Simulation summary

At the HSE06 level, a neutral missing Se atom (VSe) in BeCd4Se5 in No. 82 shows a change in net magnetic moment per vacancy of 0.00 Bohr magnetons.
At the r2SCAN level, a neutral Y vacancy in YRu4Sn6 in I-42m shows a change in net magnetic moment per vacancy of 0.00 Bohr magnetons.
At the r2SCAN level, a neutral missing Cu atom (VCu) in AlCuSTe in No. 9 shows a change in net magnetic moment per vacancy of 0.00 Bohr magnetons.
At the r2SCAN level, a neutral N vacancy in MgTi4N5 in Immm shows a change in net magnetic moment per vacancy of 0.00 Bohr magnetons.